Computed values

Within scalar-relativistic r2SCAN, an isolated pair of neutral Te and Ta atoms (lowest electronic state found, relative to the separate atoms) (remark: not checked against measurements; lacks spin-orbit coupling, which matters here) is found to have a potential energy of interaction with the atoms 1.8 Å apart of 7.285 eV, a potential energy of interaction with the atoms 2 Å apart of -0.093 eV and a potential energy of interaction with the atoms 2.2 Å apart of -3.155 eV.